Computed values

| Compound | Symmetry | Case | Theory | Remark | Highest-frequency Γ mode without LO–TO splitting [1/cm] |
|---|---|---|---|---|---|
| ordered Mg$_{0.5}$Hg$_{0.5}$Te | P-4m2 | biaxially strained by +1% in the (001) plane | vdW-DF3-opt1 | without LO-TO splitting | 243 |